Computed values

amorphous HfO2 between Ti3AlC(001) electrodes, Ti atom (bonded to 1 C at 2.12 Å, 4 Al at 2.80 to 3.05 Å and 4 Ti at 2.90 to 2.93 Å; 2.1 Å from the defect's centre; 4.1 Å into the electrode from the electrode's outer plane) at a C vacancy (2.0 Å into the electrode from the electrode's outer plane) in a stack | r2SCAN ΔSCF (remark: atoms' shifts narrowly missed their lab check; one small model of the interface; the stack's own moments are left out) | Ti 2p core-level shift relative to the same atom in the defect-free structure -0.23 eV
4H-silicon carbide, ($\mathrm{Ti_{Si}}$ + $\mathrm{Ga_{Si}}$) complex, 4H polytype, charge -1, on the Si site with 4 C at 1.89 to 1.90 Å and the Si site with 4 C at 1.88 to 1.89 Å, atom: Ti with 4 C at 1.97 to 2.02 Å, part of the defect | HSE06 ΔSCF on r2SCAN geometries (remark: such values missed their lab check, which had only other elements) | Ti 2p core-level binding energy shift relative to substitutional Ti on the Si site in charge state 0 -0.55 eV
amorphous SiO$_2$ capacitor with TiN(001) electrodes and 1.7 excess O atoms per nm², Ti atom (bonded to 5 N at 1.98 to 2.25 Å and 1 Si at 2.98 Å; 2.2 Å from the defect's centre; in the electrode's outer plane) at an O vacancy (2.0 Å into the amorphous SiO2 from the electrode's outer plane) in a stack | r2SCAN ΔSCF (remark: atoms' shifts narrowly missed their lab check; one small model of the interface) | Ti 2p core-level shift relative to the same atom in the defect-free structure -0.14 eV
β-silicon nitride (P6$_3$/m), ($\mathrm{Ti_{Si}}$ + $\mathrm{Al_{Si}}$) complex, charge -1, atom: Ti with 4 N at 1.83 to 1.90 Å, part of the defect | HSE06 ΔSCF on r2SCAN geometries (remark: such values missed their lab check, which had only other elements) | Ti 2p core-level binding energy shift relative to substitutional Ti on the Si site in charge state 0 -0.73 eV
antiferrodistortive strontium titanate, ($\mathrm{V_{O}}$ + $\mathrm{Mg_{Ti}}$) complex, charge 0, on the O site with 2 Ti at 1.96 Å and 4 Sr at 2.76 Å, atom: Ti with 5 O at 1.78 to 1.94 Å, 2.1 Å from the defect | r2SCAN ΔSCF (remark: such values missed their lab check, which had only other elements) | Ti 2p core-level shift relative to the perfect crystal -0.29 eV | initial-state Ti 2p binding-energy shift with respect to the pristine crystal -0.42 eV | core-hole screening component of the titanium 2p XPS chemical shift vs. the defect-free crystal 0.13 eV
MIM structure with a monoclinic HfO$_2$(010) dielectric, TiN(001) electrodes and 3.7 × 10¹⁴ cm⁻² of excess O, Ti atom (bonded to 5 N at 2.02 to 2.21 Å and 1 H at 2.10 Å; bonded to the added H; in the electrode's outer plane) at H on O's site (2.0 Å into the monoclinic HfO2(010) from the electrode's outer plane) in a stack | PBEsol ΔSCF on r2SCAN geometries (remark: atoms' shifts narrowly missed their lab check; one small model of the interface) | Ti 2p core-level shift relative to the same atom in the defect-free structure -0.40 eV | initial-state contribution to the Ti 2p core-level shift relative to the same atom without the defect -0.44 eV | Ti 2p chemical shift due to final-state effects, relative to the same atom in the defect-free system 0.04 eV
hafnium silicate (HfSiO$_4$) (I4$_1$/amd), ($\mathrm{Ti_{Hf}}$ + $\mathrm{Si_{Hf}}$) complex, charge 0, atom: Ti with 8 O at 1.86 to 2.69 Å, part of the defect | PBEsol ΔSCF on r2SCAN geometries (remark: such values missed their lab check, which had only other elements) | Ti 2p core-level binding energy shift relative to substitutional Ti on the Hf site in charge state 0 -0.22 eV
MIM structure with a monoclinic ZrO$_2$(010) dielectric, TiN(001) electrodes and 5.5 × 10¹⁴ cm⁻² of excess O, Ti atom (bonded to 1 O at 1.98 Å and 5 N at 2.03 to 2.18 Å; 2.9 Å from the defect's centre; in the electrode's outer plane) at N on O's site (0.7 Å outside the electrode's outer plane) in a stack | r2SCAN ΔSCF (remark: atoms' shifts narrowly missed their lab check; one small model of the interface; includes a wider rearrangement of the stack; atoms move off their sites) | Ti 2p core-level shift relative to the same atom in the defect-free structure -0.56 eV